CrIrO4 (I41md), double counting: following, kelvin: 600 / r2SCAN+DMFT at 600 K / proportion of states on the magnetic ions at the poorer edge of the DMFT band gap, defined as 0 if the gap is absent or set by a broad band: 0.00 %
trigonal Ni3FeSe4 (P-3m1), double counting: fixed, kelvin: 600 / r2SCAN+DMFT at 600 K with a fixed double counting / proportion of states on the magnetic ions at the poorer edge of the DMFT band gap, defined as 0 if the gap is absent or set by a broad band: 0.00 %